DFT results

Calculations on MnPtNi2 [I-4m2] with PBEsol+DMFT yield a highest long-lived on-site d-electron moment in the paramagnetic (PM) phase of 3.627 Bohr magnetons and a largest instantaneous d-shell magnetic moment of 3.780 Bohr magnetons.

With PBEsol+DMFT, we obtain for Y6Co4NiPd [I4/mmm] a highest long-lived on-site d-electron moment in the paramagnetic (PM) phase of 0.548 Bohr magnetons, a largest instantaneous d-shell magnetic moment of 1.520 Bohr magnetons and a mass enhancement m*/m of 1.993.

With PBEsol+DMFT, we obtain for Pd2Fe7 [P-31m] a highest long-lived on-site d-electron moment in the paramagnetic (PM) phase of 2.451 Bohr magnetons and a largest instantaneous d-shell magnetic moment of 2.714 Bohr magnetons.

Calculations on Co2SnSi2 [P-3m1] with PBEsol+DMFT yield a highest long-lived on-site d-electron moment in the paramagnetic (PM) phase of 0.077 Bohr magnetons, a largest instantaneous d-shell magnetic moment of 1.306 Bohr magnetons and a mass enhancement m*/m of 1.230.

Calculations on Fe2Al [I4/mcm] with PBEsol+DMFT yield a highest long-lived on-site d-electron moment in the paramagnetic (PM) phase of 1.692 Bohr magnetons, a largest instantaneous d-shell magnetic moment of 2.292 Bohr magnetons and a mass enhancement m*/m of 3.734.

With PBEsol+DMFT, we obtain for Co2Al3 [I4/mmm] a highest long-lived on-site d-electron moment in the paramagnetic (PM) phase of 0.301 Bohr magnetons, a largest instantaneous d-shell magnetic moment of 1.336 Bohr magnetons and a mass enhancement m*/m of 1.605.

Calculations on NiPSe3 [C2/m] (+3.6% biaxial strain in the (001) plane, other dimensions held) with PBEsol+DMFT (remark: not the ground state) yield a highest long-lived on-site d-electron moment in the paramagnetic (PM) phase of 1.821 Bohr magnetons and a largest instantaneous d-shell magnetic moment of 1.882 Bohr magnetons.

With PBEsol+DMFT, we obtain for HfNi2Si2 [I4/mmm] (-1% uniaxial strain along [001]) a highest long-lived on-site d-electron moment in the paramagnetic (PM) phase of 0.051 Bohr magnetons, a largest instantaneous d-shell magnetic moment of 0.962 Bohr magnetons and a mass enhancement m*/m of 1.126.

Calculations on Gd2MnFe2 [Immm] with PBEsol+DMFT yield a highest long-lived on-site d-electron moment in the paramagnetic (PM) phase of 0.791 Bohr magnetons, a largest instantaneous d-shell magnetic moment of 2.224 Bohr magnetons and a mass enhancement m*/m of 1.798.

Calculations on FeSnSi [I4/mmm] with PBEsol+DMFT yield a highest long-lived on-site d-electron moment in the paramagnetic (PM) phase of 0.514 Bohr magnetons, a largest instantaneous d-shell magnetic moment of 1.722 Bohr magnetons and a mass enhancement m*/m of 1.696.

With PBEsol+DMFT, we obtain for TaVAl [Imma] a highest long-lived on-site d-electron moment in the paramagnetic (PM) phase of 0.243 Bohr magnetons, a largest instantaneous d-shell magnetic moment of 1.881 Bohr magnetons and a mass enhancement m*/m of 1.161.

Calculations on Z-phase TaCrN [P4/nmm] with PBEsol+DMFT yield a highest long-lived on-site d-electron moment in the paramagnetic (PM) phase of 0.127 Bohr magnetons, a largest instantaneous d-shell magnetic moment of 1.873 Bohr magnetons and a mass enhancement m*/m of 1.193.

Calculations on MgNiO2 [I41/amd] (+2% biaxial strain in the (001) plane, other dimensions held) with PBEsol+DMFT (remark: not the ground state) yield a highest long-lived on-site d-electron moment in the paramagnetic (PM) phase of 1.891 Bohr magnetons and a largest instantaneous d-shell magnetic moment of 1.918 Bohr magnetons.

Calculations on Pt3Ni2Au [P4/mmm] (at 2.5 GPa) with PBEsol+DMFT yield a highest long-lived on-site d-electron moment in the paramagnetic (PM) phase of 0.353 Bohr magnetons, a largest instantaneous d-shell magnetic moment of 1.060 Bohr magnetons and a mass enhancement m*/m of 1.528.

Calculations on CaRh3InGe [P-6m2] with PBEsol+DMFT yield a highest long-lived on-site d-electron moment in the paramagnetic (PM) phase of 0.056 Bohr magnetons, a largest instantaneous d-shell magnetic moment of 1.137 Bohr magnetons and a mass enhancement m*/m of 1.110.

Calculations on WMn2Pt [P4/mmm] (+1.6% uniaxial strain along [110], other dimensions held) with PBEsol+DMFT yield a highest long-lived on-site d-electron moment in the paramagnetic (PM) phase of 1.128 Bohr magnetons, a largest instantaneous d-shell magnetic moment of 2.274 Bohr magnetons and a mass enhancement m*/m of 2.436.

With PBEsol+DMFT, we obtain for Bi2Rh [C2/m] a highest long-lived on-site d-electron moment in the paramagnetic (PM) phase of 0.050 Bohr magnetons, a largest instantaneous d-shell magnetic moment of 1.129 Bohr magnetons and a mass enhancement m*/m of 1.068.

With PBEsol+DMFT, we obtain for TiHfTaGe6 [P2] a highest long-lived on-site d-electron moment in the paramagnetic (PM) phase of 0.093 Bohr magnetons, a largest instantaneous d-shell magnetic moment of 1.627 Bohr magnetons and a mass enhancement m*/m of 1.048.

With PBEsol+DMFT, we obtain for TaNi2Al [P4/mmm] a highest long-lived on-site d-electron moment in the paramagnetic (PM) phase of 0.061 Bohr magnetons, a largest instantaneous d-shell magnetic moment of 1.003 Bohr magnetons and a mass enhancement m*/m of 1.173.

With PBEsol+DMFT, we obtain for TiAl3 [Pmmm] a highest long-lived on-site d-electron moment in the paramagnetic (PM) phase of 0.178 Bohr magnetons, a largest instantaneous d-shell magnetic moment of 1.659 Bohr magnetons and a mass enhancement m*/m of 1.135.

Calculations on CuNiO2 [C2/m] with PBEsol+DMFT yield a highest long-lived on-site d-electron moment in the paramagnetic (PM) phase of 1.413 Bohr magnetons, a largest instantaneous d-shell magnetic moment of 1.675 Bohr magnetons and a mass enhancement m*/m of 3.624.

With PBEsol+DMFT, we obtain for Hf2V2N3 [I4/mmm] a highest long-lived on-site d-electron moment in the paramagnetic (PM) phase of 0.473 Bohr magnetons, a largest instantaneous d-shell magnetic moment of 1.910 Bohr magnetons and a mass enhancement m*/m of 1.504.

Calculations on Mg3RhGa2 [Immm] (+1% uniaxial strain along [100]) with PBEsol+DMFT yield a highest long-lived on-site d-electron moment in the paramagnetic (PM) phase of 0.067 Bohr magnetons, a largest instantaneous d-shell magnetic moment of 1.048 Bohr magnetons and a mass enhancement m*/m of 1.039.

With PBEsol+DMFT, we obtain for Ir4NiSi2 [R-3m] a highest long-lived on-site d-electron moment in the paramagnetic (PM) phase of 0.208 Bohr magnetons, a largest instantaneous d-shell magnetic moment of 1.043 Bohr magnetons and a mass enhancement m*/m of 1.242.

Calculations on Co2CuAl [Fm-3m] (on the lattice of Rh2CuAl) with PBEsol+DMFT yield a highest long-lived on-site d-electron moment in the paramagnetic (PM) phase of 0.632 Bohr magnetons, a largest instantaneous d-shell magnetic moment of 1.521 Bohr magnetons and a mass enhancement m*/m of 2.107.

Calculations on CuSeO3 [P-1] (at 4 GPa) with PBEsol+DMFT (remark: not the ground state) yield a highest long-lived on-site d-electron moment in the paramagnetic (PM) phase of 0.884 Bohr magnetons and a largest instantaneous d-shell magnetic moment of 0.953 Bohr magnetons.

With PBEsol+DMFT, we obtain for cubic perovskite BaCrO3 [Pm-3m] (remark: not the ground state) a highest long-lived on-site d-electron moment in the paramagnetic (PM) phase of 1.847 Bohr magnetons, a largest instantaneous d-shell magnetic moment of 2.375 Bohr magnetons and a mass enhancement m*/m of 3.361.

Calculations on D019 Fe3Ga (-0.8% uniaxial strain along [0001]) with PBEsol+DMFT yield a highest long-lived on-site d-electron moment in the paramagnetic (PM) phase of 1.455 Bohr magnetons, a largest instantaneous d-shell magnetic moment of 2.177 Bohr magnetons and a mass enhancement m*/m of 3.754.

With PBEsol+DMFT, we obtain for Sc2NiSb [Amm2] a highest long-lived on-site d-electron moment in the paramagnetic (PM) phase of 0.046 Bohr magnetons, a largest instantaneous d-shell magnetic moment of 1.010 Bohr magnetons and a mass enhancement m*/m of 1.079.

Calculations on FePd [I41/amd] with PBEsol+DMFT yield a highest long-lived on-site d-electron moment in the paramagnetic (PM) phase of 2.768 Bohr magnetons and a largest instantaneous d-shell magnetic moment of 2.908 Bohr magnetons.

Calculations on Ta10VMo [I4/mmm] with PBEsol+DMFT yield a highest long-lived on-site d-electron moment in the paramagnetic (PM) phase of 0.650 Bohr magnetons, a largest instantaneous d-shell magnetic moment of 1.958 Bohr magnetons and a mass enhancement m*/m of 1.112.

Calculations on TiAuAl [Immm] with PBEsol+DMFT yield a highest long-lived on-site d-electron moment in the paramagnetic (PM) phase of 0.352 Bohr magnetons, a largest instantaneous d-shell magnetic moment of 1.692 Bohr magnetons and a mass enhancement m*/m of 1.301.